SnGe2 (P3m1, No. 156), tin-site antimony (site 2 of 2), 1 in 8 by GGA-PBE (remark: doubtful: it includes the strain energy of another functional's geometry) -> substitution energy E_sub 0.35 eV
CuAl3 (P-3m1), (10-10) surface, 7.2 Å film by EAM (force field) -> surface formation energy 0.94 J m⁻²
YPtCd, slab model of the (110) surface, about 8 Å thick by GGA-PBEsol -> theoretical band gap 0.00 eV
(11-20) KO3Br surface (R3m, No. 160), 12.1 Å film by PET-OMat-S (machine-learned potential) -> surface formation energy 0.10 J m⁻²
(11-20) Mg2STe surface (P3m1, No. 156), 10.7 Å film by GGA-PBEsol -> surface formation energy 0.34 J m⁻²
Ta2Br5Cl3 (Cm, No. 8) by PBE+D3(BJ) -> volume per atom 27.4 Å^3/atom
TaNb3N4 (P-6m2, No. 187), niobium-site hafnium, 1 in 9 by r2SCAN+rVV10 (remark: doubtful) -> density of states within about 0.4 eV of the Fermi energy 0.188 states/eV per atom
(110) B1 AlN surface, 7.2 Å film by PBE+D4 -> E_vac − E_CBM 3.88 eV; vs expt.: AlN (phase not stated): electron affinity = 1.9 eV (clean surface, approximate)
(100) TiTa surface (Cmmm, No. 65), 9.7 Å film by GGA-PBEsol -> average nearest-neighbor distance ⟨d_NN⟩ 2.737 Å, film thickness (nucleus to nucleus) 7.892 Å, shortest nearest-neighbor distance 2.701 Å
KFe2As2 (I4/mmm, No. 139) by GGA-PBE -> length of lattice vector a 3.742 Å, c 14.22 Å, calculated density 5.016 g/cm3, average nearest-neighbor distance ⟨d_NN⟩ 2.553 Å, shortest nearest-neighbor distance 2.339 Å; vs expt.: a = 3.842, c = 13.861 Å (ThCr2Si2 type, X-ray diffraction)
Li6CdTl5 (P3m1, No. 156), lithium-site aluminum (site 6 of 6), 16.7% Al by GGA-PBEsol -> density of states within about 0.4 eV of the Fermi energy 0.328 states/eV per atom
(100) SnSi3 surface (Pmma, No. 51), 4.0 Å film, hydrogen-capped by PET-MAD-S 1.6 (machine-learned potential) -> E_surf with the bulk solid and H2 molecules as reference states 0.269 J m⁻²